DFT results

We ran r2SCAN on CdHgZnS3 (space group P21, no. 4) and found that its electron effective mass is 0.13 electron masses.

We ran r²SCAN+rVV10+SOC on La6Pt4CuAuIn6 (space group P-62m, no. 189) and found that its density of states within about 0.4 eV of the Fermi level is 0.559 states/eV per atom.

We ran r2SCAN on a neutral Cl vacancy (2-fold site) in RbAuCl4 (space group C2/c) (36-atom cell) and found that its mean outward shift of the defect site's first shell of neighbours is 0.082 Å and its largest shift of a host atom is 0.296 Å.

When Mg4Sc3Ag (space group P4/mmm) is calculated with r2SCAN, the density of states within about 0.2 eV of the Fermi level is 0.854 states/eV per atom.